DFT results

r²SCAN run on amorphous In-Ga-Zn-O (In:Ga:Zn = 4:2:3), O atom (bonded to 2 In, 1 Ga and 1 Zn; to 2 In and 1 Ga without the defect; 3.13 Å from the defect) at an O vacancy holding two H (charge 0; as two H on metals; the missing O was bonded to 1 In, 1 Ga and 2 Zn; nearest metals Ga at 1.6 Å, Zn at 1.9 Å, In at 2.5 Å, Zn at 2.7 Å and Zn at 3.4 Å) (remark: not checked against measurements; a learned potential made the glass; with the core hole its sign may differ) finished: ΔE_B(O 1s, initial state) with respect to the pristine-film O average = 0.07 eV, defect-induced initial-state shift in the O 1s binding energy of the same atom = 0.27 eV
r²SCAN run on a-In-Zn-O (cation ratio In:Zn = 1:3), O atom (bonded to 1 In and 3 Zn; 2.48 Å from the defect) at interstitial H (charge -1; as H on metal; nearest metals Zn at 1.6 Å, Zn at 1.7 Å, Zn at 2.7 Å, In at 2.9 Å and Zn at 3.2 Å) (remark: not checked against measurements; a learned potential made the glass; usually not the lowest form at this charge; includes a lasting rearrangement of the glass; without the cell's charged background, about 0.2 eV higher per unit of positive charge; with the core hole its sign may differ) finished: ΔE_B(O 1s, initial state) with respect to the pristine-film O average = -0.30 eV, defect-induced initial-state shift in the O 1s binding energy of the same atom = -0.31 eV
r²SCAN run on amorphous In-Ga-Zn-O (In:Ga:Zn = 3:1:2), O atom (bonded to 3 In and 1 Ga; 3.62 Å from the defect) at interstitial H (charge +1; as a hydroxyl; nearest metals Ga at 2.3 Å, In at 2.7 Å, In at 2.7 Å, In at 2.9 Å and In at 2.9 Å) (remark: not checked against measurements; a learned potential made the glass; includes a lasting rearrangement of the glass; without the cell's charged background, about 0.2 eV higher per unit of positive charge; with the core hole its sign may differ) finished: ΔE_B(O 1s, initial state) with respect to the pristine-film O average = 0.27 eV, defect-induced initial-state shift in the O 1s binding energy of the same atom = -0.20 eV
r²SCAN run on glassy In2O3, O atom (bonded to 3 In; 1.83 Å from the defect) at interstitial H (charge +1; as a hydroxyl; nearest metals In at 2.5 Å, In at 2.6 Å, In at 2.7 Å, In at 2.8 Å and In at 3.0 Å) (remark: not checked against measurements; a learned potential made the glass; without the cell's charged background, about 0.2 eV higher per unit of positive charge; with the core hole its sign may differ) finished: ΔE_B(O 1s, initial state) with respect to the pristine-film O average = -0.07 eV, defect-induced initial-state shift in the O 1s binding energy of the same atom = 0.16 eV
r²SCAN run on a-In-Zn-O (cation ratio In:Zn = 2:1), O atom (bonded to 4 In; 3.19 Å from the defect) at an O vacancy with one H 3.1 Å away (charge -1; as H on metal; the missing O was bonded to 3 In; the metals nearest to the vacant site are In at 1.5 Å, In at 2.1 Å, In at 2.4 Å, Zn at 2.4 Å and In at 3.6 Å) (remark: not checked against measurements; a learned potential made the glass; it may ionize in a larger cell; metals trap two of the electrons, and in HSE06 such forms are almost never as stable as charge +1; includes a lasting rearrangement of the glass; without the cell's charged background, about 0.2 eV higher per unit of positive charge; with the core hole its sign may differ) finished: ΔE_B(O 1s, initial state) with respect to the pristine-film O average = 0.82 eV, defect-induced initial-state shift in the O 1s binding energy of the same atom = 0.09 eV
r²SCAN run on amorphous In-Ga-Zn-O (In:Ga:Zn = 3:2:1), O atom (bonded to 3 In and 1 Ga; 3.55 Å from the defect) at interstitial H (charge -1; as a hydroxyl; nearest metals In at 2.6 Å, Zn at 2.6 Å, In at 2.7 Å, Ga at 2.8 Å and Ga at 3.0 Å) (remark: not checked against measurements; a learned potential made the glass; it may ionize in a larger cell; metals trap two of the electrons, and in HSE06 such forms are almost never as stable as charge +1; without the cell's charged background, about 0.2 eV higher per unit of positive charge; with the core hole its sign may differ) finished: ΔE_B(O 1s, initial state) with respect to the pristine-film O average = 0.21 eV, defect-induced initial-state shift in the O 1s binding energy of the same atom = 0.03 eV
r²SCAN run on amorphous In-Ga-Zn oxide (In:Ga:Zn = 1:3:6), O atom (bonded to 2 In and 2 Zn; 2.88 Å from the defect) at an O vacancy holding two H (charge 0; as two H on metals; the missing O was bonded to 3 In and 1 Zn; nearest metals Zn at 2.3 Å, In at 2.3 Å, In at 2.4 Å, In at 2.5 Å and In at 3.0 Å) (remark: not checked against measurements; a learned potential made the glass; with the core hole its sign may differ) finished: ΔE_B(O 1s, initial state) with respect to the pristine-film O average = 0.33 eV, defect-induced initial-state shift in the O 1s binding energy of the same atom = -0.01 eV
r²SCAN run on a-In-Ga-O (cation ratio In:Ga = 1:5), O atom (bonded to 1 In and 2 Ga; 2.80 Å from the defect) at an O vacancy holding one H (charge -1; as H on metal; the missing O was bonded to 1 In and 2 Ga; nearest metals Ga at 1.7 Å, In at 1.8 Å, Ga at 2.2 Å, Ga at 3.2 Å and Ga at 3.3 Å) (remark: not checked against measurements; a learned potential made the glass; metals trap two of the electrons, and in HSE06 such forms are almost never as stable as charge +1; without the cell's charged background, about 0.2 eV higher per unit of positive charge; with the core hole its sign may differ) finished: ΔE_B(O 1s, initial state) with respect to the pristine-film O average = 0.09 eV, defect-induced initial-state shift in the O 1s binding energy of the same atom = -0.20 eV
r²SCAN run on a-In-Ga-O (cation ratio In:Ga = 1:1), O atom (bonded to 1 In and 2 Ga; 3.51 Å from the defect) at interstitial H (charge +1; as a hydroxyl; nearest metals In at 2.5 Å, Ga at 2.5 Å, Ga at 2.7 Å, Ga at 3.1 Å and Ga at 3.1 Å) (remark: not checked against measurements; a learned potential made the glass; includes a lasting rearrangement of the glass; without the cell's charged background, about 0.2 eV higher per unit of positive charge; with the core hole its sign may differ) finished: ΔE_B(O 1s, initial state) with respect to the pristine-film O average = -0.61 eV, defect-induced initial-state shift in the O 1s binding energy of the same atom = 0.04 eV
r²SCAN run on a-In-Zn-O (cation ratio In:Zn = 1:5), O atom (neighbours Zn at 1.94 Å (which has 4 O), Zn at 1.99 Å (4 O), In at 2.11 Å (5 O), In at 2.30 Å (5 O); 2.43 Å from the defect) at an O vacancy holding one H (charge +1; as H on metal; the missing O was bonded to 2 In and 2 Zn; nearest metals Zn at 2.0 Å, In at 2.2 Å, Zn at 2.3 Å, In at 2.4 Å and In at 2.8 Å) (remark: not checked against measurements; a learned potential made the glass; without the cell's charged background, about 0.2 eV higher per unit of positive charge; with the core hole its sign may differ) finished: ΔE_B(O 1s, initial state) with respect to the pristine-film O average = 0.42 eV, defect-induced initial-state shift in the O 1s binding energy of the same atom = 0.70 eV
r²SCAN run on amorphous In-Ga-Zn-O (In:Ga:Zn = 10:1:1), O atom (bonded to 3 In; 2.91 Å from the defect) at interstitial H (charge +1; as a hydroxyl; nearest metals In at 2.8 Å, Zn at 2.8 Å, In at 2.9 Å, Ga at 3.4 Å and In at 3.7 Å) (remark: not checked against measurements; a learned potential made the glass; includes a lasting rearrangement of the glass; without the cell's charged background, about 0.2 eV higher per unit of positive charge; with the core hole its sign may differ) finished: ΔE_B(O 1s, initial state) with respect to the pristine-film O average = -0.42 eV, defect-induced initial-state shift in the O 1s binding energy of the same atom = -0.21 eV
r²SCAN run on glassy Ga2O3, O atom (bonded to 3 Ga; 2.95 Å from the defect) at an O vacancy holding two H (charge +2; as one H on metal and a hydroxyl; the missing O was bonded to 3 Ga; nearest metals Ga at 1.8 Å, Ga at 1.8 Å, Ga at 2.3 Å, Ga at 2.9 Å and Ga at 3.3 Å) (remark: not checked against measurements; a learned potential made the glass; without the cell's charged background, about 0.2 eV higher per unit of positive charge; with the core hole its sign may differ) finished: ΔE_B(O 1s, initial state) with respect to the pristine-film O average = -0.29 eV, defect-induced initial-state shift in the O 1s binding energy of the same atom = 0.66 eV
r²SCAN run on a-Ga-Zn-O (cation ratio Ga:Zn = 1:2), O atom (bonded to 1 Ga and 2 Zn; 3.44 Å from the defect) at interstitial H (charge -1; as H on metal; nearest metals Ga at 1.6 Å, Zn at 2.9 Å, Zn at 3.1 Å, Ga at 3.2 Å and Zn at 3.4 Å) (remark: not checked against measurements; a learned potential made the glass; usually not the lowest form at this charge; without the cell's charged background, about 0.2 eV higher per unit of positive charge; with the core hole its sign may differ) finished: ΔE_B(O 1s, initial state) with respect to the pristine-film O average = -0.15 eV, defect-induced initial-state shift in the O 1s binding energy of the same atom = 0.06 eV
r²SCAN run on a-In-Zn-O (cation ratio In:Zn = 5:1), O atom (bonded to 4 In; 3.50 Å from the defect) at an O vacancy (charge +2; the missing O was bonded to 4 In; nearest metals In at 1.8 Å, In at 2.4 Å, In at 2.9 Å, In at 3.0 Å and Zn at 3.2 Å) (remark: not checked against measurements; a learned potential made the glass; without the cell's charged background, about 0.2 eV higher per unit of positive charge; with the core hole its sign may differ) finished: ΔE_B(O 1s, initial state) with respect to the pristine-film O average = 0.11 eV, defect-induced initial-state shift in the O 1s binding energy of the same atom = 0.09 eV
r²SCAN run on amorphous InGaZnO4, O atom (bonded to 2 In and 2 Zn; 2.68 Å from the defect) at an O vacancy with one H 4.2 Å away (charge -1; as H on metal; the missing O was bonded to 2 In, 1 Ga and 1 Zn; the metals nearest to the vacant site are In at 1.6 Å, In at 2.0 Å, Zn at 2.2 Å, Ga at 3.3 Å and Ga at 3.4 Å) (remark: not checked against measurements; a learned potential made the glass; metals trap two of the electrons, and in HSE06 such forms are almost never as stable as charge +1; without the cell's charged background, about 0.2 eV higher per unit of positive charge; with the core hole its sign may differ) finished: ΔE_B(O 1s, initial state) with respect to the pristine-film O average = -0.22 eV, defect-induced initial-state shift in the O 1s binding energy of the same atom = 0.03 eV
r²SCAN run on a-Ga-Zn-O (cation ratio Ga:Zn = 5:1), O atom (bonded to 2 Ga and 1 Zn; 3.98 Å from the defect) at an O vacancy (charge 0; the missing O was bonded to 3 Ga; nearest metals Ga at 1.5 Å, Ga at 1.7 Å, Ga at 2.4 Å, Ga at 3.1 Å and Ga at 3.4 Å) (remark: not checked against measurements; a learned potential made the glass; with the core hole its sign may differ) finished: ΔE_B(O 1s, initial state) with respect to the pristine-film O average = 0.14 eV, defect-induced initial-state shift in the O 1s binding energy of the same atom = 0.04 eV
r²SCAN run on amorphous In-Ga-Zn-O (In:Ga:Zn = 2:1:2), O atom (bonded to 1 In and 2 Ga; 2.80 Å from the defect) at an O vacancy with one H 2.2 Å away (charge -1; as H on metal; the missing O was bonded to 2 In and 1 Zn; the metals nearest to the vacant site are Zn at 1.7 Å, In at 2.0 Å, In at 2.4 Å, Zn at 2.9 Å and Ga at 3.5 Å) (remark: not checked against measurements; a learned potential made the glass; metals trap two of the electrons, and in HSE06 such forms are almost never as stable as charge +1; without the cell's charged background, about 0.2 eV higher per unit of positive charge; with the core hole its sign may differ) finished: ΔE_B(O 1s, initial state) with respect to the pristine-film O average = 0.37 eV, defect-induced initial-state shift in the O 1s binding energy of the same atom = 0.08 eV
r²SCAN run on a-In-Ga-O (cation ratio In:Ga = 1:2), O atom (bonded to 1 In and 2 Ga; 3.17 Å from the defect) at interstitial H (charge -1; as H on metal; nearest metals Ga at 1.6 Å, In at 1.9 Å, Ga at 2.9 Å, Ga at 3.3 Å and In at 3.6 Å) (remark: not checked against measurements; a learned potential made the glass; usually not the lowest form at this charge; without the cell's charged background, about 0.2 eV higher per unit of positive charge; with the core hole its sign may differ) finished: ΔE_B(O 1s, initial state) with respect to the pristine-film O average = -0.66 eV, defect-induced initial-state shift in the O 1s binding energy of the same atom = 0.00 eV
r²SCAN run on amorphous In-Ga-Zn-O (In:Ga:Zn = 1:4:1), O atom (bonded to 2 Ga and 1 Zn; to 2 Ga and 2 Zn without the defect; 2.71 Å from the defect) at interstitial H (charge -1; as a hydroxyl; nearest metals Ga at 2.5 Å, Ga at 2.5 Å, Ga at 2.7 Å, Ga at 2.9 Å and Zn at 2.9 Å) (remark: not checked against measurements; a learned potential made the glass; metals trap two of the electrons, and in HSE06 such forms are almost never as stable as charge +1; includes a lasting rearrangement of the glass; without the cell's charged background, about 0.2 eV higher per unit of positive charge; with the core hole its sign may differ) finished: ΔE_B(O 1s, initial state) with respect to the pristine-film O average = -0.10 eV, defect-induced initial-state shift in the O 1s binding energy of the same atom = -0.63 eV
r²SCAN run on a-Ga-Zn-O (cation ratio Ga:Zn = 2:1), O atom (bonded to 2 Ga and 2 Zn; to 1 Ga and 2 Zn without the defect; 3.67 Å from the defect) at interstitial H (charge -1; as a hydroxyl; nearest metals Ga at 2.3 Å, Zn at 2.4 Å, Ga at 2.5 Å, Ga at 2.5 Å and Zn at 2.7 Å) (remark: not checked against measurements; a learned potential made the glass; metals trap two of the electrons; includes a lasting rearrangement of the glass; without the cell's charged background, about 0.2 eV higher per unit of positive charge; with the core hole its sign may differ) finished: ΔE_B(O 1s, initial state) with respect to the pristine-film O average = -0.54 eV, defect-induced initial-state shift in the O 1s binding energy of the same atom = 0.29 eV
r²SCAN run on amorphous In-Ga oxide (In:Ga = 2:1), O atom (bonded to 3 In and 1 Ga; 3.74 Å from the defect) at an O vacancy (charge +2; the missing O was bonded to 1 In and 2 Ga; nearest metals Ga at 2.6 Å, In at 2.7 Å, In at 2.9 Å, Ga at 2.9 Å and Ga at 3.5 Å) (remark: not checked against measurements; a learned potential made the glass; includes a lasting rearrangement of the glass; without the cell's charged background, about 0.2 eV higher per unit of positive charge; with the core hole its sign may differ) finished: ΔE_B(O 1s, initial state) with respect to the pristine-film O average = 0.46 eV, defect-induced initial-state shift in the O 1s binding energy of the same atom = 0.07 eV
r²SCAN run on amorphous In-Ga-Zn-O (In:Ga:Zn = 1:2:1), O atom (bonded to 2 In and 1 Ga; 3.13 Å from the defect) at an O vacancy with one H 2.3 Å away (charge -1; as H on metal; the missing O was bonded to 1 In, 2 Ga and 1 Zn; the metals nearest to the vacant site are Ga at 1.6 Å, In at 1.7 Å, Ga at 2.5 Å, Zn at 2.6 Å and In at 3.7 Å) (remark: not checked against measurements; a learned potential made the glass; metals trap two of the electrons, and in HSE06 such forms are almost never as stable as charge +1; without the cell's charged background, about 0.2 eV higher per unit of positive charge; with the core hole its sign may differ) finished: ΔE_B(O 1s, initial state) with respect to the pristine-film O average = -0.55 eV, defect-induced initial-state shift in the O 1s binding energy of the same atom = -0.22 eV
r²SCAN run on amorphous In-Ga-Zn oxide (In:Ga:Zn = 2:3:1), O atom (bonded to 1 In and 2 Ga; 3.97 Å from the defect) at an O vacancy holding two H (charge +2; as one H on metal and a hydroxyl; the missing O was bonded to 1 In and 2 Ga; nearest metals Ga at 1.9 Å, In at 1.9 Å, Ga at 3.1 Å, Ga at 3.2 Å and Ga at 3.6 Å) (remark: not checked against measurements; a learned potential made the glass; includes a lasting rearrangement of the glass; without the cell's charged background, about 0.2 eV higher per unit of positive charge; with the core hole its sign may differ) finished: ΔE_B(O 1s, initial state) with respect to the pristine-film O average = -0.20 eV, defect-induced initial-state shift in the O 1s binding energy of the same atom = -0.42 eV
r²SCAN run on a-Ga-Zn-O (cation ratio Ga:Zn = 1:5), O atom (bonded to 4 Zn; 3.19 Å from the defect) at an O vacancy holding one H (charge +1; as H on metal; the missing O was bonded to 4 Zn; nearest metals Zn at 1.6 Å, Zn at 2.0 Å, Zn at 2.1 Å, Zn at 2.9 Å and Zn at 3.5 Å) (remark: not checked against measurements; a learned potential made the glass; without the cell's charged background, about 0.2 eV higher per unit of positive charge; with the core hole its sign may differ) finished: ΔE_B(O 1s, initial state) with respect to the pristine-film O average = -0.25 eV, defect-induced initial-state shift in the O 1s binding energy of the same atom = -0.16 eV